DFT results

compound & symmetry & system & theory & result \\
\hline
Y2PdAg & Fm-3m & Au substituting for Ag, 1 in 8 & TASK & DOS within ~0.4 eV of E$_{F}$ 0.577 states/eV per atom \\
hexagonal ZrNb$_{5}$N$_{6}$ & P$\bar{6}$m2 & - & GAM & DOS within ~0.4 eV of E$_{F}$ 0.261 states/eV per atom \\
orthorhombic Ba$_{2}$CuO$_{3}$ & Immm & - & GGA-PBEsol & DOS within ~0.4 eV of E$_{F}$ 0.128 states/eV per atom \\
tetragonal Zr$_{3}$Ge$_{2}$ & P4/mbm & neutral germanium vacancy defect, periodic cell with 30 atoms & v2-sregTM & DOS within ~0.4 eV of E$_{F}$ 0.811 states/eV per atom \\
MgZr2Sn & I4/mmm & neutral Zr-on-Mg antisite, 36-atom cell & HSE06 & DOS within ~0.4 eV of E$_{F}$ 0.518 states/eV per atom \\
hexagonal Ru$_{2}$B$_{3}$ & P6$_{3}$/mmc & - & r2SCAN+SOC & DOS within ~0.4 eV of E$_{F}$ 0.194 states/eV per atom \\
trigonal TiPt$_{2}$Se$_{3}$Te$_{3}$ & P3m1 & substitutional chlorine on the tellurium site (site 3 of 3), on 1 of 12 sublattice sites & optPBE-vdW & DOS within ~0.4 eV of E$_{F}$ 0.483 states/eV per atom; degree of spin polarisation around E$_{F}$ 20.17 %; total spin moment m$_{s}$ of the cell 1.309 μ_B; largest on-site spin moment 0.349 μ_B \\
trigonal Ti$_{3}$CrAl$_{2}$C$_{2}$ & P3m1 & - & vdW-DF & DOS within ~0.4 eV of E$_{F}$ 0.490 states/eV per atom \\
Ti5Ge3 & P63/mcm & - & r²SCAN & DOS within ~0.4 eV of E$_{F}$ 0.670 states/eV per atom \\
orthorhombic Ba$_{2}$ZnSi$_{3}$ & Fmmm & neutral silicon vacancy defect (site 1 of 2), periodic cell with 24 atoms & OFR2 & DOS within ~0.4 eV of E$_{F}$ 0.522 states/eV per atom \\
hexagonal LaIr$_{3}$Ni$_{2}$ & P6/mmm & substitutional cobalt on the nickel site, on 1 of 12 sublattice sites & r2SCAN+rVV10 & DOS within ~0.4 eV of E$_{F}$ 0.873 states/eV per atom; degree of spin polarisation around E$_{F}$ -4.99 %; total spin moment m$_{s}$ of the cell 1.68 μ_B; largest on-site spin moment 1.771 μ_B \\
hexagonal Ru$_{7}$Rh$_{5}$ & P$\bar{6}$m2 & substitutional gold on the rhodium site (next to 9 Rh and 3 Ru), 20% Au substitution & WC & DOS within ~0.4 eV of E$_{F}$ 1.004 states/eV per atom \\
C15 ZrMo$_{2}$ & Fd$\bar{3}$m & neutral zirconium-on-molybdenum antisite, periodic cell with 24 atoms & LDA & DOS within ~0.4 eV of E$_{F}$ 0.719 states/eV per atom \\
orthorhombic Sc$_{3}$Cu$_{2}$Ga$_{9}$ & Immm & substitutional yttrium on the scandium site (next to 12 Ga), 11.1% Y substitution & GGA-PBEsol & DOS within ~0.4 eV of E$_{F}$ 0.338 states/eV per atom \\
tetragonal TaCo$_{2}$Ni & P4/mmm & neutral tantalum-on-nickel antisite, periodic cell with 32 atoms & GGA-PBEsol & DOS within ~0.4 eV of E$_{F}$ 0.781 states/eV per atom; total spin moment m$_{s}$ of the cell 0.000 μ_B; largest on-site spin moment 0.000 μ_B \\
triclinic La$_{6}$As$_{3}$TeSe$_{2}$ & P$\bar{1}$ & substitutional sulfur on the selenium site, on 1 of 6 sublattice sites & HSE12s & DOS within ~0.4 eV of E$_{F}$ 0.329 states/eV per atom \\